Computed values

| Formula | Space group | Method | Remark | ΔE_f [eV/atom] |
|---|---|---|---|---|
| Zn2PbAs | No. 6 | MACE-MPA-0 (machine-learned potential) | doubtful | 0.11 |